Calculated properties

crystal  case  theory  remark  result
polar orthorhombic (Pca21) ZrO2 with Be on 3.12% of the cation sites and compensating vacancies on 1.56% of the O sites  stress-free, one quasi-random Zr31BeO63 cell, single domain, axis 1 the long one and 3 along the polarization as counted from fluorite  LDA  not checked against measurements; uncertain, as one strain is very soft  d33 piezoelectric coefficient -9.8 pm/V; d31 piezoelectric coefficient 4.9 pm/V; d32 piezoelectric coefficient -6.6 pm/V; d15 piezoelectric coefficient 6.0 pm/V; d24 piezoelectric coefficient 12.9 pm/V
wurtzite AlN with Sr on 4.17% of the cation sites and Ge on 4.17% of the cation sites  stress-free, one quasi-random Al44Sr2Ge2N48 cell, single domain  r²SCAN  the same calculation in r2SCAN+rVV10 missed its lab check  d33 piezoelectric coefficient 5.3 pm/V; d31 piezoelectric coefficient -2.1 pm/V; d15 piezoelectric coefficient -3.2 pm/V; clamped-film piezoelectric coefficient d33,f along c 4.05 pm/V
polar Pca2₁ phase of ZrO2 with 3.12 cat.% Gd and 3.12 cat.% Nb  stress-free, one quasi-random Zr30GdNbO64 cell, single domain, axis 1 the long one and 3 along the polarization as counted from fluorite  r²SCAN+rVV10  not checked against measurements  d33 piezoelectric coefficient -2.8 pm/V; d31 piezoelectric coefficient -3.1 pm/V; d32 piezoelectric coefficient -3.1 pm/V; d15 piezoelectric coefficient -3.1 pm/V; d24 piezoelectric coefficient 8.9 pm/V; clamped-film piezoelectric coefficient d33,f along c -4.78 pm/V
wurtzite-type GaN with magnesium substituted on 16.7% and silicon on 16.7% of the cation sites  stress-free, one quasi-random Ga32Mg8Si8N48 cell, single domain  PBEsol  the same calculation in r2SCAN+rVV10 missed its lab check  d33 piezoelectric coefficient 3.7 pm/V; d31 piezoelectric coefficient -1.8 pm/V; d15 piezoelectric coefficient -3.5 pm/V; clamped-film piezoelectric coefficient d33,f along c 2.67 pm/V
wurtzite AlN:Mg (18.8% of cation sites) with compensating N vacancies (6.25% of N sites)  stress-free, one quasi-random Al39Mg9N45 cell, single domain  r²SCAN+rVV10  this method missed its lab check  d33 piezoelectric coefficient 11.2 pm/V; d31 piezoelectric coefficient -3.9 pm/V; d15 piezoelectric coefficient -3.3 pm/V; clamped-film piezoelectric coefficient d33,f along c 7.93 pm/V
Ga0.75Sc0.25N in the wurtzite structure with 4.17% of its cations and 4.17% of its nitrogen atoms removed to form compensating vacancies  stress-free, one quasi-random Ga34Sc12N46 cell, single domain  HSE06  the same calculation in r2SCAN+rVV10 missed its lab check  d33 piezoelectric coefficient 5.7 pm/V; d31 piezoelectric coefficient -3.7 pm/V; d15 piezoelectric coefficient -7.0 pm/V; clamped-film piezoelectric coefficient d33,f along c 3.20 pm/V
polar Pca2₁ phase of ZrO2 with 6.25 cat.% Al and compensating vacancies on 1.56% of O sites, the Al filling adjacent cation planes perpendicular to b in turn  stress-free, Zr30Al2O63 cell, single domain, axis 1 the long one and 3 along the polarization as counted from fluorite  HSE06  not checked against measurements  d33 piezoelectric coefficient -2.7 pm/V; d31 piezoelectric coefficient -7.5 pm/V; d32 piezoelectric coefficient -1.8 pm/V; d15 piezoelectric coefficient -6.5 pm/V; d24 piezoelectric coefficient 10.4 pm/V; clamped-film piezoelectric coefficient d33,f along c -4.55 pm/V
wurtzite AlN with Zn on 12.5% of the cation sites and compensating vacancies on 4.17% of the N sites  stress-free, one quasi-random Al42Zn6N46 cell, single domain  r²SCAN+rVV10  this method missed its lab check  d33 piezoelectric coefficient 5.8 pm/V; d31 piezoelectric coefficient -2.4 pm/V; d15 piezoelectric coefficient -3.2 pm/V; clamped-film piezoelectric coefficient d33,f along c 4.37 pm/V
wurtzite BeO alloyed with Zn at 50% of the cation sites  stress-free, one quasi-random Be24Zn24O48 cell, single domain  PBEsol  not checked against measurements  d33 piezoelectric coefficient 5.9 pm/V; d31 piezoelectric coefficient -2.8 pm/V; d15 piezoelectric coefficient -4.4 pm/V; clamped-film piezoelectric coefficient d33,f along c 3.75 pm/V
wurtzite-type AlN with magnesium substituted on 16.7% and tantalum on 8.33% of the cation sites  stress-free, one quasi-random Al36Mg8Ta4N48 cell, single domain  HSE06  the same calculation in r2SCAN+rVV10 missed its lab check  d33 piezoelectric coefficient 9.1 pm/V; d31 piezoelectric coefficient -3.4 pm/V; d15 piezoelectric coefficient -2.6 pm/V; clamped-film piezoelectric coefficient d33,f along c 6.42 pm/V
vacancy-compensated Ca-doped Pca2₁ Hf0.5Zr0.5O2, Ca on 6.25% of cation sites and vacancies on 3.12% of O sites  stress-free, one quasi-random Hf15Zr15Ca2O62 cell, single domain, axis 1 the long one and 3 along the polarization as counted from fluorite  LDA  not checked against measurements  d33 piezoelectric coefficient -2.7 pm/V; d31 piezoelectric coefficient 1.3 pm/V; d32 piezoelectric coefficient -3.5 pm/V; d15 piezoelectric coefficient -0.5 pm/V; d24 piezoelectric coefficient 8.3 pm/V; clamped-film piezoelectric coefficient d33,f along c -3.43 pm/V
polar Pca2₁ phase of HfO2 with 6.25 cat.% Al and compensating vacancies on 1.56% of O sites, the Al filling adjacent cation planes perpendicular to b in turn  stress-free, Hf30Al2O63 cell, single domain, axis 1 the long one and 3 along the polarization as counted from fluorite  r²SCAN+rVV10  not checked against measurements  d33 piezoelectric coefficient -2.6 pm/V; d31 piezoelectric coefficient -5.5 pm/V; d32 piezoelectric coefficient -1.2 pm/V; d15 piezoelectric coefficient -4.4 pm/V; d24 piezoelectric coefficient 7.5 pm/V; clamped-film piezoelectric coefficient d33,f along c -4.19 pm/V
vacancy-compensated Tm-doped Pca2₁ HfO2, Tm on 12.5% of cation sites and vacancies on 3.12% of O sites  stress-free, one quasi-random Hf28Tm4O62 cell, single domain, axis 1 the long one and 3 along the polarization as counted from fluorite  r²SCAN+rVV10  not checked against measurements  d33 piezoelectric coefficient -1.1 pm/V; d31 piezoelectric coefficient 2.4 pm/V; d32 piezoelectric coefficient -3.3 pm/V; d15 piezoelectric coefficient 4.4 pm/V; d24 piezoelectric coefficient 8.4 pm/V; clamped-film piezoelectric coefficient d33,f along c -1.51 pm/V
wurtzite GaN with Hf on 12.5% of the cation sites and compensating vacancies on 4.17% of the cation sites  stress-free, one quasi-random Ga40Hf6N48 cell, single domain  r²SCAN  the same calculation in r2SCAN+rVV10 missed its lab check  d33 piezoelectric coefficient 6.2 pm/V; d31 piezoelectric coefficient -2.2 pm/V; d15 piezoelectric coefficient -2.8 pm/V; clamped-film piezoelectric coefficient d33,f along c 4.69 pm/V
La-substituted polar orthorhombic ZrO2 with La on 6.25% of cation sites, having compensating vacancies on 1.56% and uncompensated vacancies on 1.56% of its O sites  stress-free, one quasi-random Zr30La2O62 cell, single domain, axis 1 the long one and 3 along the polarization as counted from fluorite  r²SCAN  not checked against measurements; the gap is narrow, which makes responses unsure  d33 piezoelectric coefficient -2.6 pm/V; d31 piezoelectric coefficient -3.7 pm/V; d32 piezoelectric coefficient -3.6 pm/V; d15 piezoelectric coefficient -4.8 pm/V; d24 piezoelectric coefficient 8.1 pm/V; clamped-film piezoelectric coefficient d33,f along c -4.80 pm/V
wurtzite BeO with Mg on 8.33% of the cation sites  stress-free, one quasi-random Be44Mg4O48 cell, single domain  HSE06  not checked against measurements  d33 piezoelectric coefficient 2.1 pm/V; d31 piezoelectric coefficient -0.9 pm/V; d15 piezoelectric coefficient -0.6 pm/V; clamped-film piezoelectric coefficient d33,f along c 1.59 pm/V
Ce-doped Pca21 HfO2, 6.25% of cation sites, with (010)-layered dopants occupying adjacent cation planes in sequence  stress-free, Hf30Ce2O64 cell, single domain, axis 1 the long one and 3 along the polarization as counted from fluorite  r²SCAN  not checked against measurements  d33 piezoelectric coefficient -2.0 pm/V; d31 piezoelectric coefficient -3.6 pm/V; d32 piezoelectric coefficient -1.7 pm/V; d15 piezoelectric coefficient -3.0 pm/V; d24 piezoelectric coefficient 6.6 pm/V; clamped-film piezoelectric coefficient d33,f along c -3.62 pm/V
polar Pca2₁ phase of ZrO2 with 3.12 cat.% Lu and 3.12 cat.% Nb  stress-free, one quasi-random Zr30LuNbO64 cell, single domain, axis 1 the long one and 3 along the polarization as counted from fluorite  LDA  not checked against measurements  d33 piezoelectric coefficient -3.4 pm/V; d31 piezoelectric coefficient -1.0 pm/V; d32 piezoelectric coefficient -2.8 pm/V; d15 piezoelectric coefficient -2.1 pm/V; d24 piezoelectric coefficient 9.2 pm/V; clamped-film piezoelectric coefficient d33,f along c -4.77 pm/V
polar orthorhombic (Pca21) Hf0.25Zr0.75O2 with uncompensated vacancies on 6.25% of the O sites  stress-free, one quasi-random Zr24Hf8O60 cell, single domain, axis 1 the long one and 3 along the polarization as counted from fluorite  HSE06  not checked against measurements  d33 piezoelectric coefficient -3.8 pm/V; d31 piezoelectric coefficient -2.6 pm/V; d32 piezoelectric coefficient -2.2 pm/V; d15 piezoelectric coefficient -3.0 pm/V; d24 piezoelectric coefficient 6.4 pm/V; clamped-film piezoelectric coefficient d33,f along c -5.34 pm/V
vacancy-compensated Nd-doped Pca2₁ ZrO2, Nd on 6.25% of cation sites and vacancies on 1.56% of O sites  stress-free, one quasi-random Zr30Nd2O63 cell, single domain, axis 1 the long one and 3 along the polarization as counted from fluorite  r²SCAN  not checked against measurements  d33 piezoelectric coefficient -2.2 pm/V; d31 piezoelectric coefficient -3.5 pm/V; d32 piezoelectric coefficient -3.3 pm/V; d15 piezoelectric coefficient -4.4 pm/V; d24 piezoelectric coefficient 8.7 pm/V; clamped-film piezoelectric coefficient d33,f along c -4.29 pm/V
wurtzite Al0.67Sc0.33N alloyed with La at 2.08% of the cation sites  stress-free, one quasi-random Al31Sc16LaN48 cell, single domain  LDA  the same calculation in r2SCAN+rVV10 missed its lab check  d33 piezoelectric coefficient 30.6 pm/V; d31 piezoelectric coefficient -11.2 pm/V; d15 piezoelectric coefficient -3.4 pm/V; clamped-film piezoelectric coefficient d33,f along c 14.46 pm/V
wurtzite AlN with Mg on 4.17% of the cation sites and Sn on 4.17% of the cation sites  stress-free, one quasi-random Al44Mg2Sn2N48 cell, single domain  r²SCAN  the same calculation in r2SCAN+rVV10 missed its lab check  d33 piezoelectric coefficient 5.4 pm/V; d31 piezoelectric coefficient -2.2 pm/V; d15 piezoelectric coefficient -2.8 pm/V; clamped-film piezoelectric coefficient d33,f along c 4.10 pm/V
wurtzite Al0.75Sc0.25N:Ca (6.25% of cation sites) with compensating N vacancies (2.08% of N sites)  stress-free, one quasi-random Al33Sc12Ca3N47 cell, single domain  HSE06  the same calculation in r2SCAN+rVV10 missed its lab check  d33 piezoelectric coefficient 22.5 pm/V; d31 piezoelectric coefficient -7.4 pm/V; d15 piezoelectric coefficient -3.3 pm/V; clamped-film piezoelectric coefficient d33,f along c 14.17 pm/V
wurtzite AlN alloyed with Nd at 16.7% of the cation sites  stress-free, one quasi-random Al40Nd8N48 cell, single domain  LDA  the same calculation in r2SCAN+rVV10 missed its lab check  d33 piezoelectric coefficient 7.9 pm/V; d31 piezoelectric coefficient -3.7 pm/V; d15 piezoelectric coefficient -6.5 pm/V; clamped-film piezoelectric coefficient d33,f along c 5.07 pm/V